## amorphous oxide with a metal composition of In:Ga:Zn = 3:1:1, O atom (bonded to 2 In and 1 Ga at 1.86 to 2.08 Å), pristine structure from quench run 1
LAK on r²SCAN geometries results
remark: such values missed their lab check; a learned potential made the glass
C_Q(¹⁷O): 5.00 MHz

## atomic hydrogen adsorbed as a layer on Si-terminated Mo3Si(110), 1.35 nm² of surface per periodic cell
rev-vdW-DF2 results
remark: lies above a mixture of thinner and denser layers in rev-vdW-DF2
work function at an adsorbate density of 3.0 nm⁻²: 4.78 eV
average QTAIM (Bader) charge per adsorbate at 3.0 nm⁻²: -0.53 e
work function at an adsorbate density of 5.9 nm⁻²: 4.95 eV
average QTAIM (Bader) charge per adsorbate at 5.9 nm⁻²: -0.50 e
work function at an adsorbate density of 8.9 nm⁻²: 4.96 eV
average QTAIM (Bader) charge per adsorbate at 8.9 nm⁻²: -0.41 e

## Si(100)-(2×1) surface with one OH and one H per dimer (all OH on one side of the dimer row) after substitution of F for OH at 1.7 sites/nm², recoil ejection of F from the surface, F coordinated to 1 Si of the surface and sitting 0.66 Å below the top atom, one run after a 6.878 eV kick straight out along the normal, lateral cell area 1.18 nm², 0 K
r²SCAN molecular dynamics results
potential energy gain after 6.72 fs: 1.54 eV
potential energy gain after 14.71 fs: 3.14 eV
potential energy gain after 23.7 fs: 4.20 eV
potential energy gain after 34.2 fs: 4.92 eV
potential energy gain after 47.7 fs: 5.40 eV
potential energy gain after 62.7 fs: 5.49 eV

## antiparallel BL ZrSe2 in the AbC AcB → AbC BaC sliding transition, P_⊥ = 4 GPa, sites bottom → top, anions uppercase
HSE06-D3(BJ) on r²SCAN+rVV10 geometries results
remark: not checked against measurements
change in the electrostatic potential step (top vacuum minus bottom vacuum): -141.5 mV
reversible 2D polarisation P_⊥ (half the absolute change in perpendicular dipole moment per unit area): 0.627 pC/m

## layer of atomic F on the Pt(111) surface, 10.6 × 10¹⁴ F atoms/cm²
rev-vdW-DF2 results
remark: this method missed its lab check on pure metals
mean adsorption energy per F atom (F taken from gaseous HF minus ½ H2, negative if exothermic): 0.84 eV

## zinc blende boron arsenide, fluorine on the arsenic site (F(As)), charge-neutral defect, F displaced from the lattice site after relaxation
HSE06 (partly with r²SCAN force constants) + T-matrix and Boltzmann transport results
remark: the same calculation in r2SCAN missed its lab check; rough, as it's largely extrapolated to long waves; from a small supercell, whose images affect the defect strongly
phononic thermal conductivity at 300 K with 1 × 10²¹ defects per cubic centimetre: 33.2 W/m-K

## a-In-Ga-Zn-O (In:Ga:Zn = 10:1:1) containing an F_i defect, total charge -1, fluoride configuration, first shell of F: Zn/In/In at 1.98/2.22/2.54 Å
r2SCAN meta-GGA results
remark: a learned potential made the glass
highest local vibrational mode frequency of the defect (harmonic, frozen host): 409 cm-1
net charge on that F (Bader partitioning): -0.79 e

## polar o-Hf0.5Zr0.5O2 with 6.25% of the cations replaced by Ge, ε = +2% (biaxial), (111) film, Hf15Zr15Ge2O64 SQS supercell, uniform P reversal along the tetragonal-mediated path
DFT-LDA results
remark: not checked against measurements; the tetragonal structure is distorted
ferroelectric switching barrier: 29.4 meV per formula unit
energy of the switched state relative to the initial state, with the dopant sites unchanged: 17.0 meV per formula unit
half of the polarisation reversal 2P_s along the c-axis: 42.8 μC cm⁻²

## Σ57 (871)[-111] symmetric tilt grain boundary in bcc Ta
PBEsol + Landauer transport results
remark: the same calculation in r2SCAN missed its lab check
area-specific resistance: 0.428 fΩ m²
average electron reflection coefficient: 43.0 %
Landauer–Büttiker conductance per unit area: 1.004 ×10¹⁵ S/m²

## a-SiO2 slab with 4.1 surface OH per nm², reaction Ru(dmbd)(CO)3 → Ru(dmbd)(CO)2* + CO (Ru(dmbd)(CO)3 = tricarbonyl(2,3-dimethylbutadiene)ruthenium) at a full inhibitor layer of trimethoxy(propyl)silane (bound by Si(nPr)(OMe)3 + H* → SiC5H13O2* + CH4O; 2.8 per nm²), cell footprint 1.45 nm²
r²SCAN+rVV10 results
remark: not checked against measurements; from a constrained structure, not a true saddle; one patch of a glass that a learned potential made; the slab has a lower form
TS energy relative to separated reactants: 4.21 eV
reaction barrier from the adsorbed state: 4.81 eV

## rutile TiO2 with 2 Al for Ti and 1 O vacancy in 16 formula units, lowest arrangement found, (101) film at -2% biaxial strain, space group P1, the ideal rutile cell's axes, single domain at 0 K and fixed strain
DFT (PBEsol) results
remark: the same calculation in r2SCAN+rVV10 missed its lab check; the rutile cell can't hold a distortion that may lower it; for one orientation of the dopants; the cell is polar, so this may be a frozen ferroelectric's response; undoped rutile TiO2 comes out much too soft
out-of-plane ε_r between E = −1 and +1 MV/cm: 219
change in out-of-plane polarization from 0 to 1 MV/cm, for the stiffer sign of the field: 15.41 μC cm⁻²
energy-storage density W at 1 MV/cm normal to the film in the stiffer sense: 5.72 J/cm³

## HfO2 on Ga-terminated GaAs(001), Hf atom (bonded to 6 O at 1.97 to 2.55 Å; 1.9 Å into the amorphous HfO2 from the interface) in a stack
HSE06 ΔSCF results
remark: atoms' shifts narrowly missed their lab check; one small model of the interface; the frozen core made Hf's shifts 21% too large in test molecules
Hf 4f CLS vs. mean BE inside a-HfO2: 0.14 eV